Computed values

r2SCAN predicts that TiCo2Au (P4/mmm) has a Bader partial charge averaged over Ti sites of 1.47 e, a Bader partial charge averaged over Co sites of -0.17 e and a Bader partial charge averaged over Au sites of -1.14 e.

r2SCAN predicts that orthorhombic Sn$_2$Al$_2$Ba$_3$ (Immm) has a Bader partial charge averaged over Ba sites of 1.20 e, a Bader partial charge averaged over Al sites of 0.09 e and a Bader partial charge averaged over Sn sites of -1.89 e.

r2SCAN+U gives monoclinic CoAg$_2$F$_6$ (P2$_1$/c) a Bader partial charge averaged over Ag sites of 1.08 e, a Bader partial charge averaged over Co sites of 1.96 e and a Bader partial charge averaged over F sites of -0.69 e.

r2SCAN+rVV10 gives orthorhombic Bi$_2$GaY$_5$ (Pnma) a Bader partial charge averaged over Y sites of 1.29 e, a Bader partial charge averaged over Ga sites of -2.49 e and a Bader partial charge averaged over Bi sites of -1.98 e.